DFT results

At the HSE06 level, ScZr2Al [P4/mmm] shows an electronic density of states near the Fermi level (within about 0.4 eV) of 0.849 states/eV per atom.
At the r²SCAN level, the point defect Si_Ge in D03 Fe3Ge (1 in every 8 substituted) shows an electronic density of states near the Fermi level (within about 0.4 eV) of 0.777 states/eV per atom, a spin polarisation in the vicinity of the Fermi level of -49.57 % and a highest spin magnetic moment among all atomic sites of 2.722 μ_B.
According to PBEsol, the point defect Zn_Ag (site 3 of 4) in Ag2F5 [P-1] (1 in every 8 substituted) has an electronic density of states near the Fermi level (within about 0.4 eV) of 0.248 states/eV per atom.
At the r²SCAN level, the point defect Ca_La in LaRuCo2 [R3m] (1 in every 8 substituted) shows an electronic density of states near the Fermi level (within about 0.4 eV) of 0.775 states/eV per atom, a spin polarisation in the vicinity of the Fermi level of -27.01 %, a total spin magnetic moment of the cell of 23.84 μ_B and a highest spin magnetic moment among all atomic sites of 1.549 μ_B.
At the SG4 level, LaOs2B2 [Fddd] shows an electronic density of states near the Fermi level (within about 0.4 eV) of 0.460 states/eV per atom.
According to vdW-DF3-opt1, Ti2WAl [P4/mmm] has an electronic density of states near the Fermi level (within about 0.4 eV) of 0.671 states/eV per atom.
According to TM, a neutral Nb-on-W antisite (next to 6 Ge and 4 Si) in Nb2W2Ge3Si5 [Pmm2] (24-atom cell) has an electronic density of states near the Fermi level (within about 0.4 eV) of 0.269 states/eV per atom.
At the r²SCAN level, the point defect Ag_Ru (site 2 of 3) in Ru5Ni3 [P-6m2] (20% Ag substitution) shows an electronic density of states near the Fermi level (within about 0.4 eV) of 1.195 states/eV per atom.
At the r²SCAN level, the point defect Sn_Mo in A15 Mo3Ge (1 in every 24 substituted) shows an electronic density of states near the Fermi level (within about 0.4 eV) of 0.514 states/eV per atom.
At the rMS-RPBEl level, the neutral point defect Zr_Ge in Zr5Ge3N [P63/mcm] (cell size N_atoms = 36) shows an electronic density of states near the Fermi level (within about 0.4 eV) of 0.491 states/eV per atom.
According to r²SCAN, the point defect Zn_Al (site 2 of 5) in In3Al5N6P2 [P3m1] (1 in every 15 substituted) has an electronic density of states near the Fermi level (within about 0.4 eV) of 0.067 states/eV per atom.
At the PBEsol level, Ca4In2O [I41/amd] shows an electronic density of states near the Fermi level (within about 0.4 eV) of 0.334 states/eV per atom, an arithmetic mean of the Voigt and Reuss shear moduli of 36.54 GPa, an E_VRH of 87.40 GPa, an elastic tensor component C11 of 89.56 GPa, an elastic tensor component C12 of 24.13 GPa and an elastic tensor component C13 of 31.49 GPa.
At the r2SCAN+D3(BJ) level, a neutral O interstitial in Ta4Nb3VC8 [P2/m] (32-atom cell) shows an electronic density of states near the Fermi level (within about 0.4 eV) of 0.329 states/eV per atom.
At the r2SCAN-L level, the point defect Bi_Zr in Zr3O [P6322] (1 in every 18 substituted) shows an electronic density of states near the Fermi level (within about 0.4 eV) of 0.696 states/eV per atom.
At the GFN1-xTB (tight binding) level, the point defect Se_S (site 5 of 8) in TaNb2WS8 [R3m] (1 in every 24 substituted) (remark: doubtful: it relaxed to a cell whose proportions differ from the given one's by over 8%) shows an electronic density of states near the Fermi level (within about 0.4 eV) of 0.699 states/eV per atom.
According to LDA, CuTeSe [P213] has an electronic density of states near the Fermi level (within about 0.4 eV) of 0.608 states/eV per atom.
At the HSE06 level, Sn substituting for P (4-fold site) in WP2 [Cmc21] (1 in 24) shows an electronic density of states near the Fermi level (within about 0.4 eV) of 0.165 states/eV per atom.
At the PBEsol level, the point defect Bi_In in Co4InSe8 [F-43m] (1 in every 4 substituted) shows an electronic density of states near the Fermi level (within about 0.4 eV) of 0.637 states/eV per atom.
According to rVV10, the neutral point defect Vac_Nb (site 2 of 3) in Nb3WV2C6 [Pm] (cell size N_atoms = 24) has an electronic density of states near the Fermi level (within about 0.4 eV) of 0.397 states/eV per atom.
At the HSE06 level, Ni2PO5 [Fddd] (remark: doubtful: the cells may be in different spin or electronic states, so their differences needn't come from the stated change) shows an electronic density of states near the Fermi level (within about 0.4 eV) of 0.091 states/eV per atom and a highest spin magnetic moment among all atomic sites of 1.525 μ_B.
According to PBEsol, the point defect Co_Ru in B2 ruthenium aluminide [Pm-3m] (1 in every 16 substituted) has an electronic density of states near the Fermi level (within about 0.4 eV) of 0.762 states/eV per atom.
According to vdW-DF3-opt1, the point defect Hf_Zr (14-fold site) in Zr3AlN [Cmcm] (16.7% Hf substitution) has an electronic density of states near the Fermi level (within about 0.4 eV) of 0.610 states/eV per atom.
According to optB86b-vdW, the neutral point defect V_Ru in YRuIrSi2 [I-4m2] (cell size N_atoms = 25) has an electronic density of states near the Fermi level (within about 0.4 eV) of 0.410 states/eV per atom.
According to r²SCAN, the neutral point defect N_i in Ag4Cu [C2/m] (cell size N_atoms = 30) has an electronic density of states near the Fermi level (within about 0.4 eV) of 0.257 states/eV per atom.
At the r²SCAN level, the neutral point defect V_Rh (4-fold site) in La2Rh3GaSi4 [P-4m2] (cell size N_atoms = 30) shows an electronic density of states near the Fermi level (within about 0.4 eV) of 0.444 states/eV per atom.
According to MS-B86bl, rhombohedral antimony (remark: doubtful: the k-mesh, or the interpolation on it, may be too coarse) has an electronic density of states near the Fermi level (within about 0.4 eV) of 0.161 states/eV per atom.
According to r²SCAN, the point defect Ru_Rh in La5Rh2Au [Fmmm] (1 in every 8 substituted) has an electronic density of states near the Fermi level (within about 0.4 eV) of 1.019 states/eV per atom.
According to r2SCAN+SOC, In3Ag5 [Amm2] has an electronic density of states near the Fermi level (within about 0.4 eV) of 0.254 states/eV per atom.
At the r²SCAN level, CaCuSn [P31m] shows an electronic density of states near the Fermi level (within about 0.4 eV) of 0.434 states/eV per atom.
According to r²SCAN, Ga substituting for Sn (site 3 of 3) in ScFe6Sn6 [P6/mmm] (1 in 18) has an electronic density of states near the Fermi level (within about 0.4 eV) of 0.473 states/eV per atom, a spin polarisation in the vicinity of the Fermi level of -18.02 %, a total spin magnetic moment of the cell of 42.92 μ_B and a highest spin magnetic moment among all atomic sites of 2.690 μ_B.
According to r²SCAN, the neutral point defect V_N (site 4 of 4) in Ga3Al3N4As2 [P3m1] (cell size N_atoms = 36) has an electronic density of states near the Fermi level (within about 0.4 eV) of 0.177 states/eV per atom.
According to r2SCAN+D4, the point defect In_Zn (site 1 of 2) in AgZn2Ga [R3m] (5.56% In substitution) has an electronic density of states near the Fermi level (within about 0.4 eV) of 0.263 states/eV per atom.